First-principles data

r2SCAN run on Rb₃MnRh₂Hf₄O₁₄ in P1̄ finished: bulk modulus = 63 GPa